gaseous Ta(NtBu), name: (tert-butylimido)tantalum; binary-encounter-Bethe (BEB) theory on Hartree-Fock orbitals with an ωB97M-V threshold (remark: not checked against measurements; its ionization threshold is unsure; Hartree-Fock's electronic state may differ from DFT's); total electron impact ionisation cross-section at 50 eV: 17.6 Å²; total electron impact ionisation cross-section at 70 eV: 18.2 Å²; total electron impact ionisation cross-section at 100 eV: 17.5 Å²; total electron impact ionisation cross-section at 200 eV: 13.6 Å²; total electron impact ionisation cross-section at 500 eV: 7.92 Å²; total electron impact ionisation cross-section at 1000 eV: 4.79 Å²
gaseous GeMe3(NEtMe), name: (ethylmethylamino)trimethylgermane; binary-encounter-Bethe (BEB) theory on Hartree-Fock orbitals with an ωB97M-V threshold (remark: not checked against measurements); total electron impact ionisation cross-section at 50 eV: 21.4 Å²; total electron impact ionisation cross-section at 70 eV: 22.6 Å²; total electron impact ionisation cross-section at 100 eV: 21.9 Å²; total electron impact ionisation cross-section at 200 eV: 17.2 Å²; total electron impact ionisation cross-section at 500 eV: 9.99 Å²; total electron impact ionisation cross-section at 1000 eV: 6.02 Å²